Al4NP2As (Pmm2) | TM | calculated minimum direct band gap 0.925 eV